With RPBE ΔSCF on r2SCAN+rVV10 geometries, we obtain for a surface Co atom (bonded to 7 Si, and to Mo of the adsorbate; 0.7 Å below the adsorbate-free surface's top heavy atom) beside intact adsorbed MoCl5 on pristine CoSi2(111) terminated by a complete Si–Co–Si triple layer (at a coverage of 0.91/nm²) (remark: its lab check passed, but had no case like this; at best metastable, as a reacted form is lower) a Co 2p3/2 core-level shift with respect to the substrate line of 0.01 eV.